{"compound": "IGZO", "space_group": "R3m, rhombohedral", "system": "interstitial Mn atom", "method": "DFT-HSE06", "remark": "the guest may have taken a host atom's site; this charge state isn't settled", "shortest Mn–O bond length, q = +4 [Å]": 1.77}